First-principles data

Formula, System, Method, Remark, Result
"initially bare Ge(100), with buckled dimers (p(2×2)), after adsorbing 12.5 N per nm²", 1.28 nm² cell, r2SCAN+rVV10, "a rebuilt layer, which a real surface needn't reach; from a provisional projection", "pre-modification mean ICOHP of the Ge-Ge back bonds that survive, at surface Ge that becomes bonded to 3 added N -5.13 eV; mean ICOHP per intact Ge–Ge back bond in the modified surface, surface Ge carrying 3 added N -4.74 eV"
"(2×1)-reconstructed Si0.5Ge0.5(100) surface with every dimer atom capped by a single Cl, after adsorbing 13.1 × 10¹⁴ O atoms/cm²", cell area 1.23 nm², r2SCAN+rVV10, "a rebuilt layer, which a real surface needn't reach; from a provisional projection; one random arrangement of the alloy", "pre-modification mean ICOHP of the Ge-Ge back bonds that survive, at surface Ge that becomes bonded to 2 added O -5.09 eV; mean ICOHP per intact Ge–Ge back bond in the modified surface, surface Ge carrying 2 added O -5.21 eV"